DFT results

formula; case; functional; remark; result
Mo(110), with half a layer of O in threefold hollows (2×1); "band of the twist of NH2 bonded to Mo and N (mixed with the rock of NH2 bonded to Mo and N; one mode per cell) at the reacting site after the step N2H4 → NHNH2* + H* (N2H4 dissociates at a bond to H), 1.1 nm² cell"; rev-vdW-DF2; "such values missed their lab check in r2SCAN+rVV10; the product may have lower forms"; harmonic frequency 1207 cm⁻¹
Al2O3 on 4H-SiC(0001); "C atom (bonded to 1 H at 1.11 Å and 3 Si at 1.93 to 1.94 Å; bonded to the added H; 3.9 Å into the 4H-SiC from the interface at the Si face (0001) of 4H-SiC) at interstitial H (charge +1; 4.6 Å into the 4H-SiC from the interface at the Si face (0001) of 4H-SiC) in a stack"; HSE06 ΔSCF; "atoms' shifts narrowly missed their lab check; one small model of the interface"; EB(C 1s, with defect) − EB(C 1s, same atom without defect) 1.49 eV
GaAs; gallium on the arsenic site complexed with substitutional oxygen on the arsenic site, charge 0, spin 1/2, about C1 symmetry, nucleus: Ga with 3 As at 2.44 to 2.49 Å and 1 Ga at 2.50 Å, 2.5 Å from the atom with the most spin; PBEsol on HSE06 geometries; the isotropic part lacks core polarization; "A_iso(⁶⁹Ga) 373 MHz; b(⁶⁹Ga) (axial hf term, A∥ = a + 2b) 44.5 MHz"
acac-release step SiH3OC(CH3)(CHC(CH3)(O))* ⟶ acac* + SiH3* at the Pt(111) surface; acac: acetylacetonate; rev-vdW-DF2; "not checked against measurements; a lower, chelated state may have been missed"; ΔE of reaction with adsorbates at infinite separation -0.37 eV